Simulation summary

Task: estimate the r²SCAN+D4 result for Bi₅SbTe₄S₅ (Cm, #8) (remark: doubtful: it includes the strain energy of another functional's geometry).
Answer: excess enthalpy over a mechanical mixture of Cm Bi₅SbTe₉ and Cm Bi₅SbS₉ 23.07 meV/atom